Simulation summary

MgLa₂GeO₆ (R3̄), Ta dopant on a Mg site, 1-in-4 replacement; DFT (r2SCAN); total spin moment ms of the cell 3 Bohr magnetons; largest on-site spin moment 1.133 Bohr magnetons
MnPt₇ (I4/mmm), neutral interstitial O, periodic cell with 32 atoms; DFT-PBEsol (remark: doubtful); total spin moment ms of the cell 0.577 Bohr magnetons
Ti₃In (Fm3̄m), neutral interstitial N, periodic cell with 32 atoms; DFT (LDA) (remark: doubtful); total spin moment ms of the cell 9.201 Bohr magnetons
hafnon (hafnium silicate), Au dopant on a Hf site, 1-in-8 replacement; DFT (LDA); total spin moment ms of the cell 0.997 Bohr magnetons; largest on-site spin moment 0.320 Bohr magnetons
CsAuCdSe₂ (C2/m), neutral Cd-site vacancy, periodic cell with 30 atoms; hybrid DFT (HSE06) (remark: doubtful); total spin moment ms of the cell 2 Bohr magnetons
Sc₃InS₆ (R3), As dopant on a S site (site 2 of 2), 1-in-24 replacement; r2SCAN+D3(BJ); total spin moment ms of the cell 1 Bohr magnetons; largest on-site spin moment 0.446 Bohr magnetons
TlO₄Br (Pnma), Cd dopant on a Tl site, 1-in-4 replacement; TM (remark: doubtful); total spin moment ms of the cell 0.331 Bohr magnetons; largest on-site spin moment 0.066 Bohr magnetons
TlBr2I (P63/mmc), Te substituting for I, 1 in 8; DFT (r2SCAN); total spin moment ms of the cell 1 Bohr magnetons; largest on-site spin moment 0.513 Bohr magnetons
CaY₂Se₄ (Imma), P dopant on a Se site (4-fold site), 1-in-32 replacement; DFT-PBEsol; total spin moment ms of the cell 1 Bohr magnetons; largest on-site spin moment 0.442 Bohr magnetons
Ba3GeO5 (P-43m), Cs substituting for Ba, 1 in 12; r2SCAN+D3(BJ); total spin moment ms of the cell 1 Bohr magnetons; largest on-site spin moment 0.477 Bohr magnetons
FrMnSb (P4/nmm), Ge substituting for Sb, 1 in 8; DFT-PBEsol (remark: doubtful: the moment doesn't fit the electron count, so bands are partly filled on this k-mesh); total spin moment ms of the cell 0.739 Bohr magnetons; largest on-site spin moment 3.827 Bohr magnetons
Magnéli phase Ti6O11 (P-1), N substituting for O (site 3 of 11), 1 in 22; hybrid DFT (HSE06); total spin moment ms of the cell 3 Bohr magnetons; largest on-site spin moment 0.626 Bohr magnetons
Ag5InF8 (I-4), neutral O interstitial, 28-atom cell; DFT-PBEsol; total spin moment ms of the cell 2.07 Bohr magnetons; largest on-site spin moment 0.711 Bohr magnetons
β-InSe (P63/mmc), Hg substituting for In, 1 in 16; LAK (remark: doubtful: the moment doesn't fit the electron count, so bands are partly filled on this k-mesh); total spin moment ms of the cell 0.518 Bohr magnetons; largest on-site spin moment 0.037 Bohr magnetons
Sc₃In₃Al₂N₈ (P3m1), neutral In-site vacancy, periodic cell with 32 atoms; DFT-PBEsol; total spin moment ms of the cell 1 Bohr magnetons; largest on-site spin moment 0.580 Bohr magnetons
Sr₂OsO₆ (P3̄), neutral O-site vacancy, periodic cell with 27 atoms; DFT (r2SCAN); total spin moment ms of the cell 2 Bohr magnetons; largest on-site spin moment 0.582 Bohr magnetons